DFT results

Task: estimate the PBEsol on r²SCAN+rVV10 geometries result for a free-standing (001) slab of polar orthorhombic (Pca21) ZrO2 with 12 cation layers (polarization along c, 1 F⁻ adsorbed on the positive surface and 1 O replaced by F on the negative surface per 27 Å² cell) (remark: not checked against measurements).
Answer: surface energy σ (mean of both faces, relative to the crystal and free HF and H2O at 0 K) 0.97 J m⁻², E_rel w.r.t. bulk monoclinic P21/c, HF(g) and H2O(g) at 0 K 187.1 meV per cation, ΔE_bulk of the parent phase relative to the m-phase (P21/c) 52.3 meV per cation and E_vac(P+ face) − E_vac(P− face) -0.66 eV

Q: What does HSE06 give for N occupying the oxygen site in underdense a-InGaZnO4 (ρ = 5.24 g cm⁻³) (mean value over the sites) (remark: a learned potential made the glass; not checked against measurements, and a related check on crystals missed)?
A: The V_O filling energy per ½N2 (charge 0 vacant, -1 occupied, εF at the CBM, negative if energy is released) is 0.25 eV and the V_O filling energy per ½N2 (charge +2 vacant, -1 occupied, εF at the CBM, negative if energy is released) is -0.19 eV.

Task: estimate the transition-state theory on r²SCAN+rVV10 (no better than guessing on published processes) result for the initial uptake of tricarbonyl(trimethylenemethane)ruthenium after the inhibitor butanethiol (100 Pa; a full layer wherever it stays) on bare TiN(100) surface versus an amorphous SiO2 surface with 4.1 OH per nm² (partial pressure of the precursor: 10 Pa) (remark: this method missed its lab check on sticking probabilities; first steps on ideal surfaces, not a film's selectivity; one patch of a glass that a learned potential made; the reference surface relaxed to a lower form; the slab has a lower form; this approach missed its lab check on selectivity; uptake on TiN(100) may be too low).
Answer: log₁₀ of the uptake selectivity ratio, TiN(100) over SiO2, at 150 °C -55.8

Q: What does ωB97M(2) with measured sublimation enthalpies and rev-vdW-DF2's formation energy of the solid give for the overall reaction TaF5(g) + (13/4) SiH4(g) = TaSi2(s) + (5/4) SiF4(g) + (13/2) H2(g) (remark: the same calculation in ωB97M-V missed its lab check)?
A: The enthalpy change of the reaction at 298 K is -3.20 eV.

Q: What does r²SCAN ΔSCF on r²SCAN+rVV10 geometries give for a C atom (bonded to 2 H and 2 C; one of 2 alike) of intact adsorbed BuNH2 on amorphous Si3N4 with NH2 and NH surface densities of 4.3 and 4.3 nm⁻², respectively (coverage 0.86 × 10¹⁴ cm⁻²) (remark: not checked against measurements; one small patch, and a learned potential made the glass; the surface is metastable, as it has a lower form; a bond of the surface opens)?
A: The core-level C 1s binding-energy shift (relative to C bonded to 2 H and 2 C in gaseous BuNH2, 1.52 and 1.52 Å from its heavy neighbours) is -0.51 eV, the initial-state part of the C 1s shift (relative to C bonded to 2 H and 2 C in gaseous BuNH2, 1.52 and 1.52 Å from its heavy neighbours) is 0.39 eV and the final-state (screening) part of the C 1s shift (relative to C bonded to 2 H and 2 C in gaseous BuNH2, 1.52 and 1.52 Å from its heavy neighbours) is -0.90 eV.

Task: estimate the HSE06 result for the H_i–O_i center in hexagonal lanthanum oxide (space group P-3m1) (lowest formation energy configuration for each q) (remark: the same atoms are lower as another defect; the pair may not be bound; the supercell may bias an open shell's anisotropy; not checked against measurements).
Answer: defect level E(+2/+1) − Ev, hydrostatic strain with ΔV/V₀ = -1.5% 0.406 eV, defect level E(+2/+1) − Ev, hydrostatic strain with ΔV/V₀ = +1.5% 0.471 eV, CTL (+2/+1) referenced to the valence band edge, -2% in-plane biaxial strain on (001) 0.390 eV, CTL (+2/+1) referenced to the valence band edge, +2% in-plane biaxial strain on (001) 0.377 eV, ε(+2/+1) − E_VBM for the lowest-energy orientation under [100] uniaxial stress at -1% strain 0.395 eV and ε(+2/+1) − E_VBM for the lowest-energy orientation under [100] uniaxial stress at +1% strain 0.420 eV

Q: What does r²SCAN-D4//ωB97X-D3(BJ) give for gaseous Rh(SiH3) (name: (silyl)rhodium) (remark: not checked against measurements)?
A: The IP_vert is 8.47 eV, the adiabatic IE with rearrangement upon ionization is 7.32 eV, the vertical electron affinity is 1.33 eV, the adiabatic EA is 1.46 eV and the anion vertical detachment energy is 1.54 eV.

Task: estimate the r²SCAN-D4//ωB97X-D3(BJ) result for the gas-phase dissociative ionization e⁻ + HfCp2(NH2) → HfCp2 + NH2⁺ + 2 e⁻ (remark: not checked against measurements; a ground state's spin is unsure).
Answer: thermodynamic threshold energy at 0 K 15.51 eV

Q: What does r²SCAN+rVV10 give for the etch step (*O)2SiF2 + H2S(g) → (*O)SiF2(SH) + *OH (H2S breaking the Si-O back bond; once the site has reacted with 1 HF) on SiO2(101) surface in the α-cristobalite phase with a silanol number of 4.9 OH/nm² (single silanols) (lateral cell size: 1.63 nm²)?
A: The HOMO level of the slab before the etch step (E_vac = 0) is -8.20 eV, the LUMO level of the slab before the etch step (E_vac = 0) is -1.59 eV and the dipole change Δμ per cell along the outward surface normal (TS minus starting surface) is 0.15 e Å.

Q: What does ωB97M(2) with measured sublimation enthalpies give for the reaction Ir(acac)(CO)2(g) + 19/4 O2(g) → Ir(s) + 3 CO2(g) + 4 CO(g) + 7/2 H2O(g) (acac: acetylacetonate) (remark: the same calculation in ωB97M-V missed its lab check)?
A: The enthalpy change of the reaction at 298 K is -17.64 eV.

Q: What does rev-vdW-DF2//r²SCAN+rVV10 give for the reaction Hf* + Cl* + Hdmae(g) → Hf(dmae)* + HCl(g) (dmae = 2-dimethylaminoethoxide) at a top Hf atom (originally bonded to 4 O and 3 Cl) on chlorinated monoclinic HfO2(-111), with 9.2 Cl per nm² (1.31 nm² cell) (remark: not checked against measurements; includes the strain of a crowded layer; may include a rearrangement of the surface)?
A: The ligand uptake energy (negative = exothermic) is -1.41 eV.

Q: What does r²SCAN+rVV10 give for tetragonal (P42/nmc) ZrO2 co-doped with Y on 12.5% and Ti on 6.25% of the cation sites, with compensating vacancies on 3.12% of the O sites (zero stress, one Zr26Y4Ti2O62 special quasirandom structure (SQS)) (remark: the tetragonal cell is distorted, and is tetragonal only on average)?
A: The effective coordination number around Y is 7.8, the d_mean(Y), bond length is 2.328 Å, the effective coordination number around Zr is 6.8, the d_mean(Zr), bond length is 2.157 Å, the effective coordination number around Ti is 4.7 and the d_mean(Ti), bond length is 1.919 Å.